Calculated properties

Q: What does G₀W₀@r2SCAN give for δ′-strontium metasilicate?
A: The calculated G₀W₀ quasiparticle band gap is 7.92 eV.

Task: estimate the r2SCAN+rVV10 result for Sn3MgBa3 [C2/m, No. 12].
Answer: ρ 5.21 g/cm^3, energy above the lowest-energy combination of other phases 30 meV per atom, crystal binding energy relative to isolated atoms 3.47 eV/atom and total DOS at the Fermi energy 0.15 per eV per atom

Task: estimate the r2SCAN meta-GGA result for Mn2GaAl [Pmmm].
Answer: largest atom-resolved magnetic moment 3.32 Bohr magnetons, magnetization 0.00 T, abs(P(EF)) 0.00 % and magnetic energy difference ΔE = E_other − EFM (lowest-energy other order) -59 meV per magnetic atom

In experiments on MgSe (phase not stated), the formation enthalpy is -65.2 kcal/mol (298 K).
Task: estimate the r2SCAN+rVV10 result for wurtzite magnesium selenide.
Answer: E_form -1.5 eV/atom

Q: What does r2SCAN meta-GGA give for Co2Sm2Cl [R-3m, No. 166]?
A: The shear modulus is 25 GPa and the elastic modulus is 65 GPa.

Q: What does r2SCAN meta-GGA give for the (0001) facet of In2CdPd2 [P-3m1, No. 164] (remark: on (0001), S next to In, H to Pd)?
A: The energy barrier for H2S dissociation from the molecularly adsorbed state (r²SCAN) is 0.16 eV, the transition-state energy ETS for dissociative adsorption of H2S (r²SCAN) is -0.037 eV and the H2S dissociated-state energy with the fragments next to each other (r2SCAN meta-GGA) is -0.67 eV.

Q: What does r2SCAN meta-GGA give for ZrMo2O8 [P213]?
A: The E_form is -2.5 eV/atom.

Task: estimate the r2SCAN+rVV10 result for the (101) facet of ZnCu2SiTe2Se2 [C2, No. 5].
Answer: γ_surf 0.5 J m⁻²